rhombohedral scandium titanium nitride ScTi<sub>2</sub>N<sub>2</sub> (01-18) [R-3m, no. 166] by r2SCAN+rVV10 -> specific surface energy 2.16 J/m^2
trigonal thallium vanadium oxide Tl<sub>3</sub>V<sub>5</sub>O<sub>14</sub> (10-10) [P31m, no. 157] by r²SCAN -> specific surface energy 0.47 J/m^2
hexagonal Bi<sub>3</sub>OSe<sub>3</sub> (10-12) [P6<sub>3</sub>/m, no. 176] by r2SCAN+rVV10 (remark: perhaps lowered by a distortion) -> specific surface energy 0.39 J/m^2
tetragonal intermetallic ScPd<sub>2</sub>In<sub>4</sub> (001) [P4/mmm, no. 123] by r²SCAN -> specific surface energy 1.06 J/m^2